Calculated properties

When GaSb5 [C2/c] (at 6 GPa) is calculated with rev-vdW-DF2, the lattice parameter a is 9.816 Å, the length of lattice vector b is 11.55 Å, the length of lattice vector c is 6.089 Å, the mass density is 7.564 g cm⁻³, the average nearest-neighbor distance is 2.886 Å and the mean first-shell distance at the Sb site is 3.346 Å.